Within derived from Eliashberg theory (on r2SCAN's linear response, with PBEsol's spin-orbit correction), HfVB4 (P6/mmm, hexagonal) is found to have a Bc(0 K) of 2 mT.
Within DFT-HSE06, KSmPdO3 (C2/m) (remark: 4f levels left out) is found to have a calculated direct gap Eg^dir of 2.68 eV.
In3Se2 (R-3m, rhombohedral) was studied in r2SCAN+rVV10, where its Drude plasma frequency for E ∥ a equals 3.32 eV, its b-axis plasma frequency equals 3.32 eV, its ωp,c equals 2.76 eV and its plasma frequency maximized over polarization directions equals 3.32 eV.
InTi4N3 (P6_3/mmc, hexagonal) was studied in DFT-r2SCAN, where its shear modulus μ equals 144 GPa and its modulus of elasticity equals 349 GPa.